First-principles data

Calculations on a freestanding sheet of PbCdSn2S4 in No. 6 (1L) with rVV10 (remark: doubtful) yield an EA of 3.3 eV. With sX-LDA, we obtain for β-Ca3N2(10-10) (slab thickness = 3.5 Å) an EA of 2.0 eV.